First-principles data

At the DFT-HSE06 level, Bi2N2Se3 (P-1, #2) shows a calculated Eg of 1.3 eV.